With HSE06 on r2SCAN geometries, we obtain for an O atom (bonded to 1 In, 1 Ga and 2 Zn; 3.94 Å from the defect) at an O vacancy (charge 0; the missing O was bonded to 1 In, 1 Ga and 2 Zn; nearest metals Ga at 1.7 Å, Zn at 1.8 Å, Zn at 2.3 Å, In at 2.4 Å and Zn at 3.2 Å) in am-InGaZnO4 (remark: such values missed their lab check; a learned potential made the glass; the sign means little, as η is near 1) a NQCC C_Q for ¹⁷O of 3.64 MHz.